{"compound": "1L-SnS (SnS-type)", "system": "at +4% strain along the zigzag axis with the other axis held, uniform polarization reversal at fixed lattice", "method": "r2SCAN meta-GGA", "remark": "not checked against measurements", "polarisation switching barrier [meV per 4-atom cell]": 149.40}